* freestanding (010)-oriented Hf0.5Zr0.5O2 thin film 6 cation layers thick, cut from the ferroelectric orthorhombic Pca2_1 phase, polarization along c, alternating Hf and Zr planes, 1 O replaced by NH per 27 Å² cell on each surface: HSE06 on r2SCAN+rVV10 geometries (remark: this method missed its lab check; sensitive to the arrangement of H; the k-mesh can miss a band edge) ionization energy from the bulk VBM at the surface with the higher vacuum level 7.63 eV, ionization energy from the bulk VBM at the surface with the lower vacuum level 7.60 eV
* beta-Si3N4, interstitial palladium atom: r2SCAN with HSE06 band edges (remark: a lower state may be missing; less sure for a partly filled d or f shell; the host's gap may be too narrow) double donor level (+2/+1) above E_v 0.68 eV, double donor level (+2/+1) below E_c 5.08 eV, donor level (+1/0) above E_v 1.80 eV, donor level (+1/0) below E_c 3.97 eV, transition level (0/−2) above E_v 5.08 eV, transition level (0/−2) below E_c 0.68 eV
* interstitial O2 molecule in a-InZnO with In:Zn = 1:3, charge -1, as a superoxide ion, with O bonded to Zn at 2.15 Å, Zn at 2.31 Å, and O bonded to Zn at 2.06 Å, Zn at 2.21 Å: r²SCAN (remark: a learned potential made the glass) oxygen–oxygen bond length 1.346 angstrom, harmonic wavenumber of the highest localised defect vibration (host immobilised) 1072 cm⁻¹, mean atoms-in-molecules (AIM) charge of that oxygen -0.42 e
* single Ru adatom on the hcp Ru (10-11) surface, non-reconstructed surface, lowest-γ termination: PBEsol + transition-state theory with r2SCAN vibrations (remark: the same calculation in r2SCAN missed its lab check) log10 of the [010]-direction defect diffusion coefficient in cm²/s at 300 °C -12.8, log10 of the surface mass-transport diffusivity δD (cm³/s) at 100 °C along [010] -37.8, log10 of the surface mass-transport diffusivity δD (cm³/s) at 300 °C along [010] -28.1, log10 of the surface mass-transport diffusivity δD (cm³/s) at 400 °C along [010] -25.4
* adsorbate-free In2O3(111) (bixbyite), reaction InCl3(CH3CN)2* + 3 H* (on O) → In vacancy holding 3 H + InCl3(CH3CN)2(g) at a top In atom (originally bonded to 5 O), 1.78 nm² slab cell: ωB97M-V//r2SCAN+rVV10 (remark: not checked against measurements; a state may be metastable) E_des of the etch product 3.42 eV
* [HfF(OH)4(H2O)]− in water, singlet state, octahedral geometry: ωB97M-V/SMD//B3LYP-D4 with no outer waters Wiberg bond order of the Hf–F bond 0.57, smallest Wiberg bond order among the Hf–OH bonds 0.68, maximum hafnium–hydroxide bond order (Wiberg) 0.78, Hf–OH₂ bond order (Wiberg) 0.26
* a-SiCN:H (39 at.% H, Si36N22C28H54), reaction Si-C + HBr → Si-Br + H-C of one molecule with one Si-C bond, at one 1.87 Å bond picked for a low product, with the attacked Si bonded to 1 H, 1 N and 2 C, and the leaving C to 4 Si at angles of 104°, 108° and 129° to the bond, in the product: r2SCAN+rVV10 (remark: the glass is a bond-switching model) internuclear distance r between the attacked silicon and the leaving carbon 3.53 angstrom, distance between the attacked Si and the Br of the molecule 2.28 angstrom, r(Br_mol···H_transferred) 2.71 angstrom, distance of the transferred hydrogen atom from the leaving carbon atom 1.09 angstrom
* substrate-free HfO2 film 5 cation layers thick, cut parallel to the (100) plane of the tetragonal P42/nmc crystal, indexing cell: 3.6 × 3.6 × 5.2 Å, adsorbates: none: r2SCAN+rVV10 (remark: not checked against measurements; the k-mesh can miss a band edge) mean electron affinity χ of the two faces, referenced to the bulk conduction band minimum 1.02 eV